Computed values

orthorhombic DyYTi₄Co₄ [Cmmm, orthorhombic] by r2SCAN (remark: doubtful) -> formation energy referenced to the I4/mmm phases of YTi₂Co₂ and DyTi₂Co₂ 214.4 meV per atom